Computed values

Q: What does DFT (PBE) give for a Sb atom occupying a Te lattice site (Sb_Te) (site 3 of 4) in WMoSe2Te2 (#156) (1 out of 12) (remark: doubtful: it includes the strain energy of another functional's geometry)?
A: The substitutional energy is 1.24 eV.

Task: estimate the HSE03 result for a neutral Se monovacancy (V_Se) (site 1 of 2) in Cd3S2Se (#8) (36-site supercell).
Answer: theoretical width of the largest electronic gap close to E_F 2.312 eV and theoretical gap between the highest occupied and lowest unoccupied levels 2.312 eV